{"formula": "GaSc2N3", "sg": "P3m1, no. 156", "xc": "DFT (LDA)", "CBM effective mass [mₑ]": 0.25}
{"formula": "Pb2CGe", "sg": "Cm", "xc": "DFT (PBEsol)", "minimum first-shell coordination distance d_min of C [angstrom]": 2.243, "longest C bond length in the first coordination shell [angstrom]": 2.341}
{"formula": "CuGaSTe", "sg": "Pm, no. 6", "xc": "PET-OMat-S (machine-learned potential)", "GH [GPa]": 7.14, "E_Hill [GPa]": 19.28, "Poisson's ratio (Voigt–Reuss–Hill average)": 0.350, "aggregate compressional wave velocity VP [km/s]": 2.623, "polycrystalline transverse sound velocity [km/s]": 1.260, "θD^el [K]": 140.5}
{"formula": "3R-WS2", "sg": "R3m", "case": "-2% biaxial strain in the (10-10) plane", "xc": "PBE+D3(BJ)", "strain energy [meV/atom]": 7.504, "mean biaxial stress (tension positive) [GPa]": -3.640}